Calculated properties

We ran DD-RSH-CAM on substitutional copper on the carbon site in orthorhombic Si2CN4 (space group Aea2, No. 41) and found that its distance from the Cu atom to its nearest neighbour, N (charge +1) is 1.83 Å, its displacement of the Cu atom from the lattice site (charge +1) is 1.44 Å, its distance from the Cu atom to its nearest neighbour, N (charge -1) is 1.74 Å, its displacement of the Cu atom from the lattice site (charge -1) is 0.69 Å, its distance from the Cu atom to its nearest neighbour, N (charge -2) is 1.71 Å and its displacement of the Cu atom from the lattice site (charge -2) is 0.66 Å.